DFT results

BaSO₃ (barium sulfite) (space group P2₁/m) by r²SCAN => magnetic moment 0.00 μ_B/atom
FeNb₄Se₈ (space group P6₃/mmc) by r²SCAN => magnetic moment 0.25 μ_B/atom
Zr3WC4 (space group Pm-3m) by r²SCAN => magnetic moment 0.00 μ_B/atom
PrNiIn4 (space group Cmcm) by r²SCAN+rVV10 (remark: 4f moments left out) => magnetic moment 0.00 μ_B/atom
two-layer pseudowollastonite (calcium metasilicate) by r²SCAN+rVV10 => magnetic moment 0.00 μ_B/atom
Hf₃Pd₂In₃ (space group P6̄2m) by r²SCAN => magnetic moment 0.00 μ_B/atom
ZrTi₆Sn₄ (space group R3̄m) by r²SCAN => magnetic moment 0.00 μ_B/atom
CaMn₂O₄ marokite by r²SCAN+U => magnetic moment 0.00 μ_B/atom
NaHgPO4 (space group Cmcm) by r²SCAN => magnetic moment 0.00 μ_B/atom
Cu₂InGaSeS₃ (space group P1) by r²SCAN => magnetic moment 0.00 μ_B/atom
Rb₂Mn₃S₄ (space group Ibam) by r²SCAN+rVV10 => magnetic moment 0.00 μ_B/atom
TiW₇S₁₆ (space group P6̄m2) by HSE06+D3 => magnetic moment 0.00 μ_B/atom
GdPt₄In (space group F4̄3m) by r²SCAN (remark: the magnetic order is undecided) => magnetic moment 1.18 μ_B/atom
Ac₃Al₅O₁₂ (space group Ia3̄d) by HSE => magnetic moment 0.00 μ_B/atom
Rb₂HgSnTe₄ (space group I4̄2m) by HSE06+D3 => magnetic moment 0.00 μ_B/atom
CaY₂BeO₅ (space group Pna2₁) by r²SCAN => magnetic moment 0.00 μ_B/atom